Compound	Theory	Remark	Result
a-Ge32Te60Se8	r2SCAN+rVV10	a learned potential made the glass	isochoric specific heat capacity from harmonic phonons at 500 K 0.232 kJ/(kg K); isochoric specific heat capacity from harmonic phonons at 600 K 0.233 kJ/(kg K)
amorphous Si91Mg9 oxynitride with 82% N	r2SCAN+rVV10	a learned potential made the glass	isochoric specific heat capacity from harmonic phonons at 100 K 0.179 kJ/(kg K); isochoric specific heat capacity from harmonic phonons at 150 K 0.333 kJ/(kg K); isochoric specific heat capacity from harmonic phonons at 200 K 0.476 kJ/(kg K); isochoric specific heat capacity from harmonic phonons at 250 K 0.600 kJ/(kg K); isochoric specific heat capacity from harmonic phonons at 300 K 0.705 kJ/(kg K); isochoric specific heat capacity from harmonic phonons at 400 K 0.862 kJ/(kg K)
a-Ge34Si23Se43	r2SCAN+rVV10	a learned potential made the glass	isochoric specific heat capacity from harmonic phonons at 100 K 0.225 kJ/(kg K); isochoric specific heat capacity from harmonic phonons at 150 K 0.282 kJ/(kg K); isochoric specific heat capacity from harmonic phonons at 200 K 0.316 kJ/(kg K); isochoric specific heat capacity from harmonic phonons at 250 K 0.336 kJ/(kg K); isochoric specific heat capacity from harmonic phonons at 300 K 0.348 kJ/(kg K); isochoric specific heat capacity from harmonic phonons at 400 K 0.362 kJ/(kg K)
a-Si64N36 (mass density 2.818 g cm⁻³)	r2SCAN+rVV10	a learned potential made the glass	isochoric specific heat capacity from harmonic phonons at 100 K 0.213 kJ/(kg K); isochoric specific heat capacity from harmonic phonons at 150 K 0.373 kJ/(kg K); isochoric specific heat capacity from harmonic phonons at 200 K 0.508 kJ/(kg K); isochoric specific heat capacity from harmonic phonons at 250 K 0.617 kJ/(kg K); isochoric specific heat capacity from harmonic phonons at 300 K 0.703 kJ/(kg K); isochoric specific heat capacity from harmonic phonons at 400 K 0.824 kJ/(kg K)
amorphous 20.5Al2O3–37.3GeO2–36.1SiO2–6SrO (mol%)	r2SCAN+rVV10	a learned potential made the glass	isochoric specific heat capacity from harmonic phonons at 100 K 0.235 kJ/(kg K); isochoric specific heat capacity from harmonic phonons at 150 K 0.361 kJ/(kg K); isochoric specific heat capacity from harmonic phonons at 200 K 0.466 kJ/(kg K); isochoric specific heat capacity from harmonic phonons at 250 K 0.551 kJ/(kg K); isochoric specific heat capacity from harmonic phonons at 300 K 0.620 kJ/(kg K); isochoric specific heat capacity from harmonic phonons at 400 K 0.720 kJ/(kg K)
Ti49B31Ta20 amorphous alloy	r2SCAN meta-GGA	a learned potential made the glass	isochoric specific heat capacity from harmonic phonons at 100 K 0.166 kJ/(kg K); isochoric specific heat capacity from harmonic phonons at 150 K 0.232 kJ/(kg K); isochoric specific heat capacity from harmonic phonons at 200 K 0.276 kJ/(kg K); isochoric specific heat capacity from harmonic phonons at 250 K 0.306 kJ/(kg K); isochoric specific heat capacity from harmonic phonons at 300 K 0.327 kJ/(kg K); isochoric specific heat capacity from harmonic phonons at 400 K 0.352 kJ/(kg K)
Fe74.8B18Co5Nb2Ag0.2 amorphous alloy	r2SCAN meta-GGA	a learned potential made the glass	isochoric specific heat capacity from harmonic phonons at 500 K 0.488 kJ/(kg K); isochoric specific heat capacity from harmonic phonons at 600 K 0.496 kJ/(kg K)
amorphous 55La2O3–45ZrO2 (mol%)	r2SCAN+rVV10	a learned potential made the glass	isochoric specific heat capacity from harmonic phonons at 100 K 0.175 kJ/(kg K); isochoric specific heat capacity from harmonic phonons at 150 K 0.251 kJ/(kg K); isochoric specific heat capacity from harmonic phonons at 200 K 0.303 kJ/(kg K); isochoric specific heat capacity from harmonic phonons at 250 K 0.338 kJ/(kg K); isochoric specific heat capacity from harmonic phonons at 300 K 0.361 kJ/(kg K); isochoric specific heat capacity from harmonic phonons at 400 K 0.390 kJ/(kg K)